Simulation summary

Crystal; Symmetry; Case; Functional; Remark; Surface energy per unit area [J/m^2]
Cs3ZnBr5; I4/mcm; (100) surface; r2SCAN+rVV10; -; 0.2
MoCoP; Pnma; (210) surface; DFT-r2SCAN; -; 2.0
Fe7Al(PO4)8; P1, #1; (001) facet; r2SCAN+U; -; 0.7
LaZrPd6; P4/mmm, #123; (112) facet; DFT-r2SCAN; -; 1.5
MgSi; P21/m; (013) surface; DFT-r2SCAN; -; 0.7
MoCr7; R-3m, #166; (01-11) facet, no spin; DFT-r2SCAN; -; 3.6
Pb3FeSn12Te16; R3m, #160; (12-32) facet; r2SCAN+rVV10; -; 0.4
Sr2Pb(AsO4)2; R-3m, #166; (10-11) facet; DFT-r2SCAN; perhaps lowered by a distortion; 1.0